Formula, Symmetry, Theory, Misfit strain for the best simple symmetry-preserving match to GaAs(111) [%]
Y3CuGeS7, P63, r2SCAN, 18.6